{"compound": "GeHfPd", "space_group": "P63mc, hexagonal", "method": "r2SCAN meta-GGA", "density [g/cm³]": 11.35, "energy above competing phases [meV/atom]": 83, "cohesive energy [eV/atom]": 5.56, "states at Fermi level [per eV per atom]": 0.24}
{"compound": "BeAl2Ge2As4", "space_group": "C2", "method": "r²SCAN+rVV10", "density [g/cm³]": 4.38, "energy above competing phases [meV/atom]": 21, "cohesive energy [eV/atom]": 3.88}
{"compound": "La2MoO6", "space_group": "P-3c1", "method": "SCAN", "density [g/cm³]": 6.97}
{"compound": "IrN2O7", "space_group": "P21, monoclinic", "method": "r²SCAN+rVV10", "density [g/cm³]": 4.96, "energy above competing phases [meV/atom]": 37, "cohesive energy [eV/atom]": 4.12, "states at Fermi level [per eV per atom]": 0.22}
{"compound": "Hf2GeN4", "space_group": "Fddd", "method": "r2SCAN meta-GGA", "density [g/cm³]": 9.42, "energy above competing phases [meV/atom]": 110, "cohesive energy [eV/atom]": 6.30}
{"compound": "CoMoNiS4", "space_group": "P1, triclinic", "method": "r²SCAN+rVV10", "density [g/cm³]": 5.10, "energy above competing phases [meV/atom]": 99, "cohesive energy [eV/atom]": 4.65, "states at Fermi level [per eV per atom]": 0.21}
{"compound": "CrO6Rh3", "space_group": "Pc, monoclinic", "method": "r²SCAN+U", "density [g/cm³]": 7.60, "energy above competing phases [meV/atom]": 28}
{"compound": "elemental gallium (Ga)", "space_group": "R-3m, rhombohedral", "system": "nonmagnetic calculation", "experiment": "Ga (Cmce): density = 5.904 g/cm³ (near STP), cohesive energy = 277 kJ/mol (enthalpy of atomization)", "method": "r2SCAN meta-GGA", "density [g/cm³]": 5.31, "cohesive energy [eV/atom]": 2.76, "states at Fermi level [per eV per atom]": 0.278}
{"compound": "CuLa2NiO5", "space_group": "C2/c, monoclinic", "method": "r²SCAN+U", "density [g/cm³]": 6.82, "energy above competing phases [meV/atom]": 56}
{"compound": "Ag3Ga2Li7Sn4", "space_group": "P-43m, cubic", "method": "r²SCAN+rVV10", "density [g/cm³]": 5.74, "energy above competing phases [meV/atom]": 44, "cohesive energy [eV/atom]": 2.85, "states at Fermi level [per eV per atom]": 0.21}
{"compound": "C2LaSc", "space_group": "C2/m, monoclinic", "method": "r²SCAN+rVV10", "density [g/cm³]": 4.53, "energy above competing phases [meV/atom]": 72, "cohesive energy [eV/atom]": 6.36, "states at Fermi level [per eV per atom]": 0.34}
{"compound": "MgP2Sn", "space_group": "P21/c, monoclinic", "method": "r2SCAN meta-GGA", "density [g/cm³]": 3.11, "energy above competing phases [meV/atom]": 107, "cohesive energy [eV/atom]": 3.24}
{"compound": "CuKS4W", "space_group": "I-4, tetragonal", "method": "r2SCAN meta-GGA", "density [g/cm³]": 3.88, "energy above competing phases [meV/atom]": -3, "cohesive energy [eV/atom]": 4.36}
{"compound": "HPC-bismuth sesquioxide", "experiment": "Bi2O3 (P21/c): cohesive energy = 1735.6 kJ/mol (298 K, enthalpy of atomisation at 298.15 K); Bi2O3 (bismite, P21/c): density = 9 g/cm³", "method": "r2SCAN meta-GGA", "density [g/cm³]": 10.15, "energy above competing phases [meV/atom]": 52, "cohesive energy [eV/atom]": 3.85}
{"compound": "Ag2MgO2", "space_group": "Ibam, orthorhombic", "method": "r2SCAN meta-GGA", "density [g/cm³]": 5.18, "energy above competing phases [meV/atom]": 147, "cohesive energy [eV/atom]": 3.76}
{"compound": "B2CrF8", "space_group": "P42/m, tetragonal", "method": "r²SCAN+U+rVV10", "density [g/cm³]": 2.91, "energy above competing phases [meV/atom]": 105}
{"compound": "F6GaRh", "space_group": "C2/m, monoclinic", "method": "r2SCAN meta-GGA", "density [g/cm³]": 4.34, "energy above competing phases [meV/atom]": 29, "cohesive energy [eV/atom]": 4.02}
{"compound": "NiBe2", "space_group": "I4/mmm", "method": "r2SCAN meta-GGA", "density [g/cm³]": 5.01, "energy above competing phases [meV/atom]": 32, "cohesive energy [eV/atom]": 4.40, "states at Fermi level [per eV per atom]": 0.27}
{"compound": "GaTi2V", "space_group": "Fm-3m, cubic", "method": "r2SCAN meta-GGA", "density [g/cm³]": 5.76, "energy above competing phases [meV/atom]": 61, "cohesive energy [eV/atom]": 4.51, "states at Fermi level [per eV per atom]": 0.60}
{"compound": "GaO2Ta", "space_group": "Cmcm, orthorhombic", "method": "r2SCAN meta-GGA", "density [g/cm³]": 7.00, "energy above competing phases [meV/atom]": 319, "cohesive energy [eV/atom]": 6.00, "states at Fermi level [per eV per atom]": 0.17}
{"compound": "Mn2Au2Te", "space_group": "P4/nmm", "method": "r²SCAN+rVV10", "density [g/cm³]": 9.68, "energy above competing phases [meV/atom]": 36, "cohesive energy [eV/atom]": 3.78, "states at Fermi level [per eV per atom]": 0.19}
{"compound": "B2CrHLiO6", "space_group": "C2, monoclinic", "method": "r²SCAN+U", "density [g/cm³]": 3.55, "energy above competing phases [meV/atom]": 101}
{"compound": "GeO3Ru", "space_group": "Cmc21, orthorhombic", "method": "r2SCAN meta-GGA", "density [g/cm³]": 7.32, "energy above competing phases [meV/atom]": 89, "cohesive energy [eV/atom]": 5.10, "states at Fermi level [per eV per atom]": 0.22}
{"compound": "InNbV2", "space_group": "Fm-3m, cubic", "method": "r2SCAN meta-GGA", "density [g/cm³]": 7.59, "cohesive energy [eV/atom]": 4.69}
{"compound": "Cu3O5Sn2", "space_group": "P21/c, monoclinic", "method": "r²SCAN+rVV10", "density [g/cm³]": 7.38, "energy above competing phases [meV/atom]": 102, "cohesive energy [eV/atom]": 4.59, "states at Fermi level [per eV per atom]": 0.19}
{"compound": "RhTaMoO7", "space_group": "Cc", "method": "r²SCAN+rVV10", "density [g/cm³]": 7.28, "energy above competing phases [meV/atom]": 14, "cohesive energy [eV/atom]": 6.18}
{"compound": "BiMoO3", "space_group": "P-1, triclinic", "method": "r²SCAN+rVV10", "density [g/cm³]": 7.85, "energy above competing phases [meV/atom]": 61, "cohesive energy [eV/atom]": 5.14, "states at Fermi level [per eV per atom]": 0.27}
{"compound": "AlFeGaN4Sc", "space_group": "P3m1, trigonal", "method": "r2SCAN meta-GGA", "density [g/cm³]": 4.69, "energy above competing phases [meV/atom]": 89}
{"compound": "S6Si2Zr", "space_group": "C2/c, monoclinic", "method": "r²SCAN+rVV10", "density [g/cm³]": 2.72, "energy above competing phases [meV/atom]": 12, "cohesive energy [eV/atom]": 4.87}
{"compound": "CrF7Mn", "space_group": "C2, monoclinic", "method": "r²SCAN+U+rVV10", "density [g/cm³]": 3.97, "energy above competing phases [meV/atom]": -1}
{"compound": "Ba3O12Ta4", "space_group": "P4/mmm, tetragonal", "method": "r2SCAN meta-GGA", "density [g/cm³]": 8.33, "energy above competing phases [meV/atom]": 25, "cohesive energy [eV/atom]": 7.00, "states at Fermi level [per eV per atom]": 0.20}
{"compound": "Co10Ni5Pt4Ge", "space_group": "P4/mmm", "method": "r2SCAN meta-GGA", "density [g/cm³]": 12.09, "energy above competing phases [meV/atom]": 45, "cohesive energy [eV/atom]": 4.95, "states at Fermi level [per eV per atom]": 0.77}